Simulation summary

Compound & System & Functional & Remark & Result \\
\hline
non-crystalline Si₃N₄ with 4.3 surface NH₂ and 4.3 surface NH per square nanometer & reaction Hhfac → C5HO2F6* + H* (Hhfac = hexafluoroacetylacetone (enol)), 1.16 nm² cell, gas at 10 Pa & transition-state theory on HSE06-D3(BJ)//r2SCAN+rVV10 & r2SCAN+rVV10 missed its lab check on sticking probabilities; its edge-sharing tetrahedra may be unusually reactive; no saddle was found; one patch of a glass that a learned potential made; the product can fall back, so it assumes a further step that takes 1 s; the slab has a lower form & log10 of the net rate per site in s⁻¹ at 150 °C, for this reaction in the absence of competing ones 0.9; log10 of the net rate per site in s⁻¹ at 250 °C, for this reaction in the absence of competing ones -1.9; log10 of the net rate per site in s⁻¹ at 350 °C, for this reaction in the absence of competing ones -3.8; log10 of the net rate per site in s⁻¹ at 450 °C, for this reaction in the absence of competing ones -5.1 \\
bare Ru(0001) surface & reaction C6H9* + H2 → hexyne + H* at a full inhibitor layer of 3-hexyne (bound by hexyne → C6H9* + ½ H2; 3.2 per nm²), 1.57 nm² cell, gas at 10 Pa & transition-state theory on optB88-vdW//r2SCAN+rVV10 & r2SCAN+rVV10 missed its lab check on layers' densities and losses; a barrierless path may exist; a higher saddle may lie on the way; the loss may only thin the layer & log10 of the net rate per site in s⁻¹ at 150 °C, for this reaction in the absence of competing ones -9.5; log10 of the net rate per site in s⁻¹ at 250 °C, for this reaction in the absence of competing ones -5.9; log10 of the net rate per site in s⁻¹ at 350 °C, for this reaction in the absence of competing ones -3.5; log10 of the net rate per site in s⁻¹ at 450 °C, for this reaction in the absence of competing ones -1.8 \\
bare TiN(100) & reaction [C6H5S]* + Ru(EtCp)2 → EtCp* + [C6H5S]Ru(EtCp) (Ru(EtCp)2 = bis(ethylcyclopentadienyl)ruthenium) at a full inhibitor layer of benzenethiol (bound by PhSH → C6H5S* + ½ H2; 2.8 per nm²), 1.78 nm² cell, gas at 10 Pa & transition-state theory on rev-vdW-DF2//r2SCAN+rVV10 & not checked against measurements; from a constrained structure, not a true saddle; the constraint may raise the top; the products lie above the transition state; with estimated vibrations & log10 of the net rate per site in s⁻¹ at 150 °C, for this reaction in the absence of competing ones -27.5; log10 of the net rate per site in s⁻¹ at 250 °C, for this reaction in the absence of competing ones -21.7; log10 of the net rate per site in s⁻¹ at 350 °C, for this reaction in the absence of competing ones -17.9 \\
a-HfO₂ with a surface OH coverage of 6.7 per nm² & reaction [C11H19O2]* + HfCl4 → Cl* + [C11H19O2]HfCl3* at a full inhibitor layer of 2,2,6,6-tetramethyl-3,5-heptanedione (enol) (bound by Hthd + OH* → C11H19O2* + H2O; 1.7 per nm²), 1.19 nm² cell, gas at 10 Pa & transition-state theory on HSE06-D3(BJ)//r2SCAN+rVV10 & not checked against measurements; an unconfirmed saddle; in the adsorbed product the ligand only bridges to the surface; one patch of a glass that a learned potential made; the product can fall back, so it assumes a further step that takes 1 s; with estimated vibrations & log10 of the net rate per site in s⁻¹ at 150 °C, for this reaction in the absence of competing ones 1.3; log10 of the net rate per site in s⁻¹ at 250 °C, for this reaction in the absence of competing ones -1.5; log10 of the net rate per site in s⁻¹ at 350 °C, for this reaction in the absence of competing ones -3.4 \\